Simulation summary

Calculations on Ga2SeSTe [Cc] (+4.5% shear strain between [010] and [001]) with LAK yield a median of the optical transition energies of 5.500 eV, an E_strain of 3.846 meV/atom and a shearing stress of 1.010 GPa.
With DFT (PBEsol), we obtain for Ca2AlTaO6 [Fm-3m] a median of the optical transition energies of 7.610 eV, a Poisson's ratio ν_H in the Hill approximation of 0.257, a polycrystalline longitudinal sound velocity of 7.701 km s⁻¹, a speed of sound (shear waves, polycrystal) of 4.404 km s⁻¹ and an elastic Debye temperature θ_D of 649.7 K.
With TASK, we obtain for Cs6BiSbSe6 [R3m] a median of the optical transition energies of 7.178 eV.
Calculations on Sr2ZrO2Se2 [I4/mmm] (using the Sr2ZrO2S2 cell parameters) with TASK yield a median of the optical transition energies of 7.765 eV.
Calculations on HgZn5S5Se [P3m1] (uniaxial strain ∥ [0001]: -0.8%) with DFT (r2SCAN) yield a median of the optical transition energies of 6.333 eV, an E_strain of 0.532 meV/atom and a uniaxial stress (+ tensile, − compressive) of -0.942 GPa.
With DFT (r2SCAN), we obtain for Cd3MgS3Se [P4/mmm] a median of the optical transition energies of 5.170 eV.
Calculations on akimotoite (MgSiO3) [R-3] (-1.5% biaxial strain in the (11-20) plane) with DFT (PBEsol) yield a median of the optical transition energies of 13.05 eV, an E_strain of 5.609 meV/atom and an average in-plane normal stress (+ tensile, − compressive) of -6.537 GPa.
Calculations on LaBiIn2O6 [Pmn2_1] (+1% biaxial strain in (010), no Poisson relaxation) with DFT (PBEsol) yield a median of the optical transition energies of 6.188 eV, an E_strain of 2.320 meV/atom and an average in-plane normal stress (+ tensile, − compressive) of 3.054 GPa.
Calculations on AlSCl [R3m] with r²SCAN+rVV10 yield a median of the optical transition energies of 8.463 eV.
With r²SCAN+rVV10, we obtain for PbSnO2 [Pmmn] (using the BaSnO2 cell parameters) a median of the optical transition energies of 4.537 eV.
With TASK, we obtain for LuAlB2O6 [R-3] (+2.4% biaxial strain parallel to (0001)) a median of the optical transition energies of 13.97 eV.
Calculations on Cs2Ba2PAs [P4mm] with HSE06+BSE yield a median of the optical transition energies of 3.508 eV.
Calculations on Mg2SiO4 [P-3m1] (-2.25% axial strain along [1-100] at fixed cross-section) with DFT (PBEsol) yield a median of the optical transition energies of 11.97 eV, an E_strain of 3.514 meV/atom and a uniaxial stress (+ tensile, − compressive) of -4.474 GPa.
Calculations on BNH5Br [Cmc2_1] with MS0 yield a median of the optical transition energies of 10.37 eV.
Calculations on KBi2NbO6 [R3] with LAK yield a median of the optical transition energies of 6.305 eV.
Calculations on KNiO6I [P312] (uniaxial strain ∥ [0001]: +2.4%) with hybrid DFT (HSE06) (remark: doubtful: two programs disagree under PBEsol) yield a median of the optical transition energies of 6.430 eV.
With DFT (r2SCAN), we obtain for LaY5Sc2O12 [P1] (at 3 GPa) a median of the optical transition energies of 9.273 eV.
With DFT (PBEsol), we obtain for Li6PO5F [F-43m] a median of the optical transition energies of 11.20 eV.
With DFT (PBEsol), we obtain for Ca3MgS4 [Cmmm] a median of the optical transition energies of 6.175 eV.
With r²SCAN-L, we obtain for Ni2In-type SrF2 [P6_3/mmc] a median of the optical transition energies of 13.43 eV.
With DFT (PBEsol), we obtain for Pb4GeS5 [I4] (-2.4% biaxial strain in (001), no Poisson relaxation) a median of the optical transition energies of 2.287 eV, an E_strain of 15.88 meV/atom and an average in-plane normal stress (+ tensile, − compressive) of -4.422 GPa.
With HSE06+BSE, we obtain for CSe2 [Cmce] a median of the optical transition energies of 5.848 eV.
Calculations on P4Se2S3 [C2/c] (on the lattice of As4Se2S3) with r²SCAN+D3(BJ) yield a median of the optical transition energies of 4.546 eV.
With DFT (r2SCAN), we obtain for In6PAs5 [R3] a median of the optical transition energies of 3.595 eV.